r2SCAN+rVV10 predicts that MoRu₃Ni₂ (Amm2) (+1% uniaxial strain along [100]) has a density of states within about 0.2 eV of the Fermi level of 1.000 states/eV per atom, an energy relative to the unstrained cell of 1.675 meV/atom and a uniaxial stress, positive in tension of 4.281 GPa.
PBEsol+SOC predicts that LuNiSi (I4₁md) (on the lattice of CeNiSi) has a density of states within about 0.2 eV of the Fermi level of 0.676 states/eV per atom.
LAK gives Zr4PtCu (I422) (+2% biaxial strain in the (100) plane) a density of states within about 0.2 eV of the Fermi level of 0.946 states/eV per atom.
r²SCAN gives Mg₆NAsBi₂ (Fm3̄m) a volume of 20 Å³/atom.
SevenNet-0 (machine-learned potential) gives Ti₂IrSi₂ (P4/mbm) (remark: without LO-TO splitting) a top optical phonon of 408 cm-1.
r²SCAN gives Ba2SrI6 (P-62m) (+0.8% uniaxial strain along [11-20]) an energy relative to the unstrained cell of 0.169 meV/atom and a uniaxial stress, positive in tension of 0.184 GPa.
HSE06 predicts that MnAl (Pm3̄m) (+1% biaxial strain in the (110) plane, other dimensions held) has a net moment of 1.8 μB/atom.
PET-OMat-S (machine-learned potential) predicts that Ni₃Cu₇ (C2/m) (+3% biaxial strain in the (010) plane) has an energy relative to the unstrained cell of 7.608 meV/atom and a mean in-plane stress, positive in tension of 3.148 GPa.
r²SCAN gives LiLa₂FeO₆ (R3̄) (-1% biaxial strain in the (11-20) plane) (remark: not the ground state) a volume of 11 Å³/atom.
PBEsol gives Ag₂SnPbTe₄ (Fmm2) an energy of formation of -0.1 eV/atom.
r²SCAN predicts that Ga4Al3In3P4Sb6 (Cm) (at 1.5 GPa) has a theoretical band gap of 0.4 eV.
r²SCAN predicts that K2NaGeOF5 (I4mm) (+2.25% biaxial strain in the (110) plane) has a hole mass (harmonic mean over directions) of 2.796 m_e, an energy relative to the unstrained cell of 3.249 meV/atom and a mean in-plane stress, positive in tension of 2.002 GPa.
MACE-MPA-0 (machine-learned potential) gives ZrPdAg (I4mm) a shear modulus (Hill average) of 48.14 GPa, a Young's modulus (Hill average) of 129.1 GPa, an elastic constant C11 of 154.2 GPa, an elastic constant C12 of 129.4 GPa, an elastic constant C13 of 99.07 GPa and an elastic constant C33 of 267.7 GPa.
r²SCAN gives wurtzite GaAs (P63mc) (+1.5% biaxial strain in the (11-20) plane) a theoretical band gap of 0.6 eV. When unstrained GaAs (sphalerite, F-43m) is measured, the band gap is 1.42 eV (298 K).
optB88-vdW gives PbSn₂ZnTe₄ (P4mm) (remark: doubtful: it includes the strain energy of another functional's geometry) an energy of formation of -0.3 eV/atom.
r2SCAN+rVV10 predicts that cubic double perovskite Sr₂ZnWO₆ (remark: doubtful) has a hole mass (harmonic mean over directions) of 0.683 m_e.